Calculated properties

When the junction between Al0.5625In0.4375P and GaP0.25As0.75 on GaAs(001) is calculated with HSE06 + spin-orbit coupling, the conduction band offset of GaP0.25As0.75 with respect to Al0.5625In0.4375P is -0.019 eV.
We ran DFT (r2SCAN) on the Mössbauer signal from 197Au nuclei in RbAuF6 [R-3] and found that its electric quadrupole splitting at the gold nucleus is 0.05 mm/s, its Vzz at the Au nucleus is 0.48 ×10²¹ V/m² and its electric field gradient asymmetry η at the gold nucleus is 0.00.
When Ca2CoRuO6 [P-1] is calculated with r2SCAN+U, the band-gap shift per unit pressure is 5.1 meV/GPa, the computed volumetric deformation potential of the energy gap is -0.86 eV, the computed change in the smallest direct energy gap per unit volumetric strain is -0.66 eV, the d ln M/d ln V is 0.24 and the bulk modulus under hydrostatic loading is 168 GPa.
We ran r2SCAN+rVV10 on PrTe2Se [Cmcm] and found that its daylight transmittance of a 10 nm film is 55 %.
When Nb on Te's site in TeO3 [R-3c] is calculated with r2SCAN with HSE06 band edges, the trap level Et − Ev (0/-) is 1.21 eV and the trap depth Ec − Et (0/-) is 1.72 eV.
We ran r2SCAN + spin-orbit coupling on lambda-MoFe2 and found that its magnetocrystalline anisotropy energy per unit volume is -0.40 MJ/m³ and its magnetic anisotropy energy (MAE) is -0.049 meV per magnetic atom.
When the point defect Va_{O} in lanthanum vanadate [P21/c] (Wyckoff 4e, x = 0.39, y = 0.22, z = 0.12) is calculated with hybrid DFT (HSE06) (remark: further charges may be stable), the trap level Et − Ev (+/0) is 3.49 eV and the trap depth Ec − Et (+/0) is 1.66 eV.
We ran DFT (r2SCAN) on Mg2Rh3Ir3B4 [Pm] and found that its universal anisotropy index A^U is 0.44.
When LaCrWO6 [P-31c] is calculated with r2SCAN + spin-orbit coupling, the mL(Cr) with spins along the c direction is -0.026 μ_B.
We ran hybrid DFT (HSE06) on Ca on Zr's site next to N on O's site in monoclinic ZrO2 [P21/c] (remark: the host may rearrange around Ca_Zr–N_O(0)) and found that its net spin moment at charge 0 is 1 μ_B.
We ran DFT (r2SCAN) on Hf2Ni2AlBi [I-42d] and found that its hole polaron effective mass is 1.0 mₑ.
We ran HSE06 + spin-orbit coupling on hole transport in olivine-type Ca2GeS4 and found that its largest ratio of power factor to scattering time at 900 K is 25 ×10¹⁰ W/(m K² s).
When Y3Sc [P63/mmc] is calculated with DFT (r2SCAN), the electron count per formula unit in the interstitial region is 0.19.
When Na3In2CrO6 [C2/m] is calculated with r2SCAN + spin-orbit coupling, the Cr orbital moment for magnetization along [0.26 0.02 1] is -0.025 μ_B and the Cr orbital moment for magnetization along [0.97 1 0.02] is -0.023 μ_B.
We ran DFT (r2SCAN) on YbHgSn [P63mc] and found that its lowest plasmon energy ħω_pl is 10.82 eV and its energy width ΔE of the hyperbolic window is 0.00 eV.
We ran DFT (r2SCAN) on Ag2Ga2Se3S [C2] and found that its per-axis rms displacement of Ag atoms from equilibrium at 298 K is 0.179 Å, its per-axis rms displacement of Ga atoms from equilibrium at 298 K is 0.111 Å, its per-axis rms displacement of Se atoms from equilibrium at 298 K is 0.118 Å and its per-axis rms displacement of S atoms from equilibrium at 298 K is 0.119 Å.
We ran DFT (r2SCAN) on the 197Au Mössbauer spectrum of Ni3AuBi8 [R-3] and found that its electric quadrupole splitting at the gold nucleus is 0.84 mm/s, its Vzz at the Au nucleus is 7.92 ×10²¹ V/m² and its electric field gradient asymmetry η at the gold nucleus is 0.00.
We ran r2SCAN+U+rVV10 on YCu2Cl6 [P-1] and found that its computed minimum vertical gap between the valence and conduction bands is 0.66 eV.
We ran DFT (r2SCAN) on the Mössbauer signal from 193Ir nuclei in SrIrSn2Ge [I4mm] and found that its electric quadrupole splitting at the iridium nucleus is -0.31 mm/s, its Vzz at the Ir nucleus is -2.03 ×10²¹ V/m² and its electric field gradient asymmetry η at the iridium nucleus is 0.00.
When Y6Rh5Pt [Cmmm] is calculated with DFT (r2SCAN), the Vzz at the Pt nucleus is 0.64 ×10²¹ V/m² and the electric field gradient asymmetry η at the platinum nucleus is 0.62.
We ran r2SCAN + spin-orbit coupling on Ta2CoAs [P21/m] and found that its magnetocrystalline anisotropy energy per unit volume is 0.082 MJ/m³ and its magnetic anisotropy energy (MAE) is 0.031 meV per magnetic atom.
We ran DFT (r2SCAN) on the Mössbauer signal from 197Au nuclei in Pt2AuZn [P4/mmm] and found that its electric quadrupole splitting at the gold nucleus is -0.27 mm/s, its Vzz at the Au nucleus is -2.54 ×10²¹ V/m² and its electric field gradient asymmetry η at the gold nucleus is 0.00.
We ran DFT (r2SCAN) on CuZn2MnS4 [I-42m] and found that its u_rms,∥c(Cu, 298 K) is 0.106 Å, its Cu RMS displacement ⊥ c at 298 K is 0.125 Å, its u_rms,∥c(Zn, 298 K) is 0.111 Å, its Zn RMS displacement ⊥ c at 298 K is 0.114 Å, its u_rms,∥c(Mn, 298 K) is 0.099 Å and its Mn RMS displacement ⊥ c at 298 K is 0.113 Å.
We ran r2SCAN shifted to the HSE06 gap on NaRuO2F2 [P21/c] and found that its direct absorption coefficient at 589 nm is 18 per μm.
We ran hybrid DFT (HSE06) on the point defect Co_{i} in amorphous Hf33.33O66.67 (arithmetic mean over sites) (remark: this method failed its lab check; a learned potential made the glass; the carrier often lies away from the defect) and found that its trap level Et − Ev (4+/3+) is 0.98 eV, its trap depth Ec − Et (4+/3+) is 4.68 eV, its trap level Et − Ev (4+/2+) is 1.04 eV and its trap depth Ec − Et (4+/2+) is 4.62 eV.
When Cu2SiO3 [Imm2] is calculated with GW (G0W0 from r2SCAN), the computed energy gap is 2.39 eV.
We ran hybrid DFT (HSE06) on the Al_{Si}-B_{Si} complex in silicon and found that its net spin moment at charge -1 is 1 μ_B and its net spin moment at charge -2 is 0 μ_B.
We ran DFT (r2SCAN) on Rb3EuV2O8 [P-3m1] and found that its average Bader volume per Rb atom is 25.7 Å^3, its average Bader volume per Eu atom is 15.2 Å^3, its average Bader volume per V atom is 7.5 Å^3 and its average Bader volume per O atom is 17.8 Å^3.
We ran r2SCAN + spin-orbit coupling on electron carriers in Ba4P2O [Cmce] and found that its largest ratio of power factor to scattering time at 900 K is 19 ×10¹⁰ W/(m K² s).
When Co2CrO5 [C2/c] is calculated with r2SCAN+U shifted to the HSE06 gap, the direct absorption coefficient at 589 nm is 35 per μm.
When the interface between Al and InGaAs2(001) is calculated with DFT (r2SCAN), the energy per unit interface area is 0.60 J/m².
We ran r2SCAN + spin-orbit coupling on FeCo2 [Cmcm] and found that its magnetocrystalline anisotropy energy per unit volume is 0.42 MJ/m³, its magnetic anisotropy energy (MAE) is 0.029 meV per magnetic atom, its magnetocrystalline anisotropy field μ₀H_A is 0.45 T, its κ (magnetic hardness) is 0.31 and its upper bound on (BH)_max is 667 kJ/m³.